Calculated properties

r2SCAN+rVV10 gives the m-HfO2(-111)-supported Au_5 cluster (bare support) (lowest heaped or upright form) a d_min(Au-Au) in the cluster of 2.52 angstrom, a shortest interatomic distance to O in the surface of 2.12 angstrom, a sum of the Bader charges of the cluster atoms of -0.21 e, a total Hirshfeld spin moment of the cluster of 0.9 μB and a cluster adhesion energy referenced to the unrelaxed gas-phase cluster in its supported shape (positive means bound) of 4.61 eV.
r2SCAN-D4//ωB97X-D3(BJ) gives the gas-phase dissociative ionization e⁻ + FeCp(OH) → FeCp + OH⁺ + 2 e⁻ (remark: not checked against measurements; a ground state's spin is unsure) a thermochemical threshold Eth(0 K) of 17.44 eV.
rev-vdW-DF2 predicts that Ru in place of one N atom in the top plane of the N-terminated ε-TaN(10-11) surface has a signed vertical distance of Ru above the clean slab's top atoms of 0.75 angstrom, an off-centre displacement of the ruthenium atom of 0.78 angstrom, a nearest Ru–Ta separation of 2.44 angstrom, a QTAIM charge of Ru of -0.95 e and a maximum host-atom displacement of 0.04 angstrom.
rev-vdW-DF2 predicts that adsorbed SiH3CH3 on Si-terminated Mo3Si(110) has a d(Si_ads–Mo_surf), shortest of 2.67 angstrom, a minimum Si(ads)-Si(surf) bond distance of 2.77 angstrom, a d(H_ads–Mo_surf), shortest of 1.82 angstrom, an intramolecular C–H bond length of the adsorbed species of 1.10 angstrom, an intramolecular C–Si bond length of the adsorbed species of 1.89 angstrom and a longest intra-adsorbate Si-H bond length of 1.71 angstrom.
rev-vdW-DF2 + harmonic transition-state theory predicts that outward diffusion of H at the stepped Mo(321) surface (the most weakly bound atom of an adsorbed layer of 10.8 H atoms/nm² (6 per cell), with the others left on the surface, from its most stable site up to 2.15 Å deep to that on the surface, no tunneling) (remark: not checked against measurements; a lower route may have been missed) has a decadic logarithm of the 200 °C rate coefficient in s⁻¹ of 10.5, a decadic logarithm of the 300 °C rate coefficient in s⁻¹ of 11.0 and a decadic logarithm of the 400 °C rate coefficient in s⁻¹ of 11.3.
PBEsol on rescaled r2SCAN geometries predicts that nitrogen trapped by the copper vacancy in copper dialuminide (CuAl2) (I4/mcm) (N next to 4 Al, including the vacancy's formation, N taken from NH3 with release of H2, removed Cu referred to the pure element) (remark: not checked against measurements) has an energy of solution ΔE_sol (ZPE not included) of 0.89 eV and a ZPE-corrected solution energy (ZPE from r2SCAN) of 0.48 eV.
rev-vdW-DF2//r2SCAN+rVV10 predicts that the reaction Ru(EtCp)2 → C14H17Ru* + H* (by C-H scission; Ru(EtCp)2 = bis(ethylcyclopentadienyl)ruthenium) at a full inhibitor layer of acetylacetone (enol) (bound by Hacac → C5H7O2* + ½ H2; 2.5 per nm²), less one molecule per cell, on clean ruthenium (0001) surface (1.57 nm² cell) (remark: not checked against measurements) has a transition-state energy referenced to the reactants at infinite separation of -0.08 eV, a reaction barrier from the adsorbed state of 0.85 eV, a change in transition-state energy on inhibition, inhibited minus uninhibited, most favourable site on each surface of 1.76 eV and an energy change of reaction from isolated reactants to adsorbed products of -0.72 eV.
PBEsol on r2SCAN+rVV10 geometries predicts that Ga in place of Zr at the 180° domain wall on (010) in polar orthorhombic (Pca21) ZrO2 (with the tetragonal pattern reversed and the polar layers in register, which is locally Pbca, charge -1, defect at (0, 0, 0) of the non-polar parent's cell, one defect per 54 Å² of wall) (remark: not checked against measurements; uncorrected for its images' field, which can attract the wall) has a binding energy between defect and domain wall, Eb > 0 for attraction of 0.001 eV and a defect energy offset between the two domains, magnitude of 0.000 eV.
r2SCAN ΔSCF on r2SCAN+rVV10 geometries predicts that a surface Ni atom (bonded to 6 Al and 4 Ni, and to C of the adsorbate; 0.1 Å below the adsorbate-free surface's top heavy atom; one of 2 alike) beside reacted GaEt3 (split into C4H10Ga (on Al and Ni) and C2H5 (on Al and Ni)) on NiAl(110) (clean surface) (coverage 1.08 per nm²) (remark: its lab check passed, but had no case like this; other products may be lower) has a BE(Ni 2p3/2) relative to the Fermi edge with single-line experimental calibration of 852.44 eV, a Ni 2p3/2 binding energy shift relative to the substrate peak of -0.43 eV, a Ni 2p3/2 initial-state shift vs. the substrate line of -0.36 eV and a final-state component of the Ni 2p3/2 CLS (referenced to the substrate line) of -0.07 eV.
CCSD(T)//PBE0-D3(BJ) predicts that the gas-phase reaction Ru(CH2CHCH2)2(cod) → RuH(CH2CHCH2)(cod) + CH2CCH2 (cod: 1,5-cyclooctadiene) (remark: not checked against measurements) has an enthalpy change for the reaction at 298 K of 243.8 kJ/mol.
ωB97M-V//ωB97X-D3(BJ) gives the gas-phase dissociation TeOCl2 → TeCl2 + O (remark: not checked against measurements) a bond dissociation energy D_0 of 3.54 eV.
HSE06 on r2SCAN geometries gives an H atom (neighbours Zn at 1.69 Å (which has 3 O), Zn at 1.75 Å (4 O); nearest O at 2.57 and 2.82 Å) at an O vacancy holding one H (charge 0; as H on metal; the missing O was bonded to 1 In and 2 Zn; nearest metals In at 1.6 Å, Zn at 2.2 Å, Zn at 2.4 Å, Zn at 3.1 Å and Ga at 3.4 Å) in amorphous In-Ga-Zn oxide (In:Ga:Zn = 1:1:2) (remark: a learned potential made the glass; it may ionize in a larger cell; this form is never the stable one in HSE06) a s-orbital spin population in the atom's PAW sphere of 0.003 electrons.
HSE06-D3(BJ)//r2SCAN+rVV10 gives the ligand transfer F* + SiCl4 → Cl* + SiFCl3, which hands Cl to a top Ga atom (originally bonded to 3 F and 2 O) on F-terminated β-Ga2O3(010) (11.6 F/nm²) (1.37 nm² cell) (remark: r2SCAN+rVV10 missed its lab check on barriers; includes a rearrangement after desorption; the surface is metastable, as it has a lower form) a max_(i<j) (Ej − Ei) along the reaction path, including desorption of 0.42 eV.
r2SCAN+rVV10 predicts that an unsupported 8-cation-layer (101) slab cleaved from ferroelectric o-ZrO2 (Pca21) (polar axis c, at +3% biaxial strain, with 1 × (OH⁻ added on the positive face and H⁺ added on the negative face) per 39 Å² cell) (remark: not checked against measurements) has a cation layer 1 effective coordination number (layers numbered from the +P face) of 5.6, a cation layer 2 effective coordination number (layers numbered from the +P face) of 6.0, a cation layer 3 effective coordination number (layers numbered from the +P face) of 6.7, a cation layer 4 effective coordination number (layers numbered from the +P face) of 6.6, a cation layer 5 effective coordination number (layers numbered from the +P face) of 6.6 and a cation layer 6 effective coordination number (layers numbered from the +P face) of 6.5.
PBEsol ΔSCF on r2SCAN+rVV10 geometries predicts that an O atom (in a molecule with no bond to the surface; bonded to C; accepting an H bond from O) of intact adsorbed acetic acid on Si(100)-(2×1), with one OH and one H on each dimer, and every OH on the same side of the row (coverage 0.85 per nm²) (remark: at best metastable, as a reacted form is lower) has an O 1s core-level binding energy (CLBE, from the surface's pre-adsorption vacuum level, aligned to one measured peak) of 536.65 eV.
PBE0-D3(BJ)//ωB97X-D3(BJ) predicts that the OH⁺ + Ge(OH)2 + 2e⁻ fragmentation channel of gas-phase Ge(OH)3 under electron impact (remark: not checked against measurements) has a thermochemical threshold Eth(0 K) of 15.04 eV.
transition-state theory on rev-vdW-DF2//r2SCAN+rVV10 gives the reaction C6H4N3* + H2O → benzotriazole + OH* at a full inhibitor layer of benzotriazole (bound by benzotriazole + NH2* → C6H4N3* + NH3; 3.4 per nm²) on amorphous Si3N4, surface groups: 4.3 NH2/nm² + 4.3 NH/nm² (1.16 nm² cell, gas at 10 Pa) (remark: r2SCAN+rVV10 missed its lab check on layers' densities and losses; its edge-sharing tetrahedra may be unusually reactive; one patch of a glass that a learned potential made; the loss may only thin the layer; the saddle covers only part of the step; the slab has a lower form; the top comes before the co-reactant splits) a base-10 logarithm of the per-site net rate in s⁻¹ at 150 °C, assuming no competing reactions of -14.4, a base-10 logarithm of the per-site net rate in s⁻¹ at 250 °C, assuming no competing reactions of -11.7, a base-10 logarithm of the per-site net rate in s⁻¹ at 350 °C, assuming no competing reactions of -9.8 and a base-10 logarithm of the per-site net rate in s⁻¹ at 450 °C, assuming no competing reactions of -8.4.
HSE06 on r2SCAN+rVV10 geometries gives tetragonal (P42/nmc) HfO2 with Mo on 12.5% of the cation sites and compensating vacancies on 6.25% of the cation sites (stress-free, one quasi-random Hf26Mo4O64 cell) (remark: not checked against measurements; the tetragonal cell is distorted, and is tetragonal only on average) an E_HOMO − E_HOMO(polar Pca2_1 phase), anion-aligned of -0.13 eV and a CBO with respect to the polar Pca21 phase, aligned at the anions of -0.18 eV.
rev-vdW-DF2 gives the reaction WBr* + H* → W* + HBr* on W(110) (remark: this method missed its lab check; a lower minimum lies just before the saddle) an energy barrier measured from the isolated adsorbed reactants of 2.54 eV.
rev-vdW-DF2 predicts that the CH2CH2CH2CH2CH2 ring adsorbed on Co/Si-terminated CoSi(100) (remark: this method missed its lab check) has an adsorption energy, with more negative values meaning stronger binding of -0.63 eV and a ΔE_form (ref. CH4(g) and H2(g)) of 2.83 eV.
transition-state theory on optB88-vdW//r2SCAN+rVV10 predicts that the reaction O-H* + MoCl5 → O-MoCl4* + HCl at a full inhibitor layer of hexanethiol (bound by HexSH + OH* → C6H13S* + H2O; 4.5 per nm²) on amorphous Al2O3 surface bearing 7.2 OH groups per nm² (1.11 nm² cell, gas at 10 Pa) (remark: not checked against measurements; from a constrained structure, not a true saddle; one patch of a glass that a learned potential made; the slab has a lower form; with estimated vibrations) has a base-10 logarithm of the per-site net rate in s⁻¹ at 250 °C, assuming no competing reactions of -17.9, a base-10 logarithm of the per-site net rate in s⁻¹ at 400 °C, assuming no competing reactions of -14.5 and a base-10 logarithm of the per-site net rate in s⁻¹ at 550 °C, assuming no competing reactions of -12.2.
LAK on r2SCAN geometries predicts that an O atom (neighbours Zn at 1.93 Å (which has 4 O), Ga at 1.96 Å (4 O), Zn at 2.01 Å (5 O), In at 2.21 Å (6 O); 2.51 Å from the defect) at interstitial H (charge -1; as H on metal; nearest metals Ga at 1.7 Å, Zn at 1.7 Å, Zn at 2.8 Å, Ga at 3.1 Å and Zn at 3.2 Å) in amorphous InGaZnO4 (remark: such values missed their lab check; a learned potential made the glass; usually not the lowest form at this charge; the sign means little, as η is near 1) has a ¹⁷O QCC (C_Q) of 1.67 MHz and an EFG tensor asymmetry of 0.98.
r2SCAN+rVV10 gives the etch step CH3Cl(g) → CH3 (on 2 Cu) + Cl (on 2 Cu) (CH3Cl breaking its C-Cl bond) on bare Cu(110) (1.08 nm² cell) (remark: not checked against measurements; a structure isn't fully relaxed) an energy barrier from the adsorbed state of 0.66 eV, an energy of the TS referenced to the separated reactants of 0.05 eV, a reverse barrier of 2.27 eV and an overall activation energy, taken as the largest climb from any state to a later one of 0.66 eV.
DD-PBE0 + transition-state theory with r2SCAN prefactors gives substitutional hydrogen on an oxygen site, H_O, in amorphous indium gallium zinc oxide (In:Ga:Zn = 1:3:2) (mean over sites) (remark: a learned potential made the glass; not checked against measurements) a lg(k/s⁻¹) for the lowest-barrier H jump from metal to metal at 100 °C in charge state +1 of -10.0, a lg(k/s⁻¹) for the lowest-barrier H jump from metal to metal at 250 °C in charge state +1 of -3.3 and a lg(k/s⁻¹) for the lowest-barrier H jump from metal to metal at 400 °C in charge state +1 of 0.5.